a-InGaZnO (In:Ga:Zn = 1:4:1), O atom (bonded to 1 Ga and 2 Zn; 1.92 Å from the defect) at interstitial H (charge +1; as a hydroxyl; nearest metals Ga at 2.4 Å, Zn at 2.5 Å, In at 2.6 Å, In at 2.8 Å and Zn at 3.4 Å) / r2SCAN (remark: such values missed their lab check; a learned potential made the glass) / quadrupole coupling C_Q of ¹⁷O -2.70 MHz / field-gradient asymmetry η 0.45
Σ7 (321)[-111] symmetric tilt boundary in fcc Au doped substitutionally with Pb, Pb boundary coverage Γ = 1/(0.32 nm²), extension normal to the boundary at 0 K with the in-plane lattice clamped, bicrystal with 44 sites, least width 5.1 Å and 12 Å between adjacent boundaries / PBEsol (remark: not checked against measurements; a rearranged structure's, as it gave way in part first, so it may depend much on the loading steps; usually a few % past an instability) / ideal tensile strength (the highest normal stress) 9.8 GPa
Co (112) [Fm-3m, cubic], non-reconstructed, misoriented from the (111) plane / LDA on rescaled PBEsol geometries (remark: not checked against measurements) / surface energy 3.2 J/m2 [measured: Co (Fm-3m): mean surface energy = 1.95 J/m² (solid at melting point)]
bare α-quartz SiO2(0001), closed by siloxane bridges, band of the rock of CH3 bonded to N (mixed with the antisymmetric N-C stretch of CH3 bonded to N; the 4th highest in wavenumber of 4 such; one mode per cell) at the reacting site after the step SiMe3(NMe2) → SiMe3* + NMe2*, 1.4 nm² cell / rev-vdW-DF2 (remark: not checked against measurements; the product may have lower forms) / infrared intensity (per cell, field normal to the surface) 1.0 km/mol